W(110) with 3.5×10¹⁴ F/cm² on its terrace, etch step *WO + *F → WOF(g) (the W is an adatom, and takes F from the terrace), 1.13 nm^2 surface supercell | r2SCAN+rVV10 (remark: the saddle may be that of another motion) | tungsten-fluorine distance in the transition-state geometry, for the bond that forms: 3.15 Å | W-F separation at the saddle point (bond broken in the reaction): 2.56 Å | lower bound on the imaginary frequency of the transition state: 174 cm-1